First-principles data

- baddeleyite-type HfO2, Zr–Cu defect pair (Zr_Hf–Cu_i), charge +2, spin 1/2, about C1 symmetry, nucleus: Hf with 7 O at 2.04 to 2.23 Å and 1 Cu at 2.55 Å, 2.55 Å from the atom with the most spin, the lower in isotropic coupling's size of 2 such: r2SCAN on HSE06 geometries ∫(ρ↑ − ρ↓) dV over the atom's Voronoi cell -0.006 electrons
- a-SiO2 with 4.1 OH/nm², reaction O-H* + O-SbCl2* → (O)2SbCl* + HCl (later ligand exchange; following O-H* + SbCl3 → O-SbCl2* + HCl; the grafted Sb is bonded to one O of the surface), A = 1.45 nm² per surface cell: ωB97M-V//r2SCAN+rVV10 (remark: not checked against measurements; one patch of a glass that a learned potential made) ΔE to the non-interacting products (reaction energy) 0.73 eV, reaction energy ΔE before by-product desorption, products adsorbed 0.32 eV, energy needed to release the adsorbed product into the gas phase 0.41 eV